Simulation summary

wet chemical oxidation of the Cd-Se bond in CdSe (cluster model Cd(OH)(H2O)2-SeH) by aqueous Br2, reactants plus 3 explicit H2O, etchant conc. 1 M, multistep oxidative route; ωB97M-V/SMD//B3LYP-D4 (remark: this method missed its lab check; a structure keeps a stray imaginary mode; includes the metal's uptake of water; the metal may hold too few waters); electronic energy of the first intermediate relative to the separated reactants (with the bond whole and no new group other than water on the metal): -128.6 kJ/mol